DFT results

first transition state in the aqueous cleavage of the Hf-O bond of Hf(OSiH3)2(OH)-OSiH3 (a cluster model of a silicate of Hf) by HF, 3 further explicit waters, etchant at 1 mol/L, a path on which the metal first binds the new group; at this point: Hf-F forms
functional: B3LYP-D4/C-PCM
Hf(central)–O(leaving) bond length: 2.007 Å
unsigned wavenumber of the imaginary mode: 121 cm^-1
Hf···F distance for the bond being formed: 2.750 Å
∠(forming bond, bond to LG): 136 °

transition state of the gas-phase reaction Hf(CH3O)(MeCp)2(CH3) + cyclo[CH2SiH2CH2SiH2] → Hf(CH2SiH2CH2SiH2OCH3)(MeCp)2(CH3), singlet path; second reactant: a molecular model of a carbosilane ring of two Si; surface modeled: a low-k organosilicate
functional: ωB97X-D3(BJ)
length of the Hf-O bond being cleaved: 2.25 Å
MBO of the breaking Hf–O bond: 0.41
length of the Si-C bond being cleaved: 2.01 Å
MBO of the breaking Si–C bond: 0.79
incipient Hf–C bond distance: 2.59 Å
Mayer bond index for the forming Hf-C bond: 0.44

fourth transition state in the aqueous cleavage of the Hf-O bond of Hf(OSiH3)2(OH)-OSiH3 (a cluster model of a silicate of Hf) by HF2⁻, 3 further explicit waters, etchant at 1 mol/L, a path on which the metal first binds the new group; at this point: Hf-O breaks
functional: B3LYP-D4/C-PCM
Hf(central)–O(leaving) bond length: 3.300 Å
unsigned wavenumber of the imaginary mode: 81 cm^-1

second transition state in the aqueous cleavage of the Hf-O bond of Hf(OH)3-OTi(OH)3 (a cluster model of doped or mixed HfO2) by H2O2 (keeping its O-O bond), 3 further explicit waters, etchant at 1 mol/L, a path on which the metal first binds the new group; at this point: H transfer
functional: B3LYP-D4/C-PCM
Hf(central)–O(leaving) bond length: 2.030 Å
unsigned wavenumber of the imaginary mode: 579 cm^-1